DFT-r2SCAN run on GaK2O4Tl (No. 82) finished: field gradient Vzz (Tl) = 17.9 ×10²¹ V/m², field gradient's asymmetry (Tl) = 0.00, field gradient Vzz (Ga) = 4.76 ×10²¹ V/m², field gradient's asymmetry (Ga) = 0.00, quadrupole coupling size (Ga) = 19.7 MHz, highest NQR line (Ga) = 9.83 MHz
r2SCAN shifted to the HSE06 gap run on Tl2(HF2)2F (P-1) finished: refractive index at 589 nm (at 38° from a) = 1.65, refractive index at 589 nm (at 37° from c) = 1.68, refractive index at 589 nm (at 53° from c) = 1.96